- Ta₇Fe₉Sb₈ in F4̄3m, double counting: fixed, bands: r2scan, kelvin: 600: r2SCAN+DMFT at 600 K with a fixed double counting, paramagnetic, with an assumed rate for phonons DMFT resistivity at 600 K 2313 micro-ohm cm, Seebeck coefficient S of the paramagnetic phase at T = 600 K from DMFT -45 μV K⁻¹
- FeNiB₂ in Pmn2₁, double counting: fixed, bands: r2scan, kelvin: 600: r2SCAN+DMFT at 600 K with a fixed double counting, paramagnetic, with an assumed rate for phonons (remark: with mostly assumed scattering) DMFT resistivity at 600 K 96 micro-ohm cm